Calculated properties

NiAuCo2In2 in No. 156 by BLYP -> magnetization M 0.33 μB/atom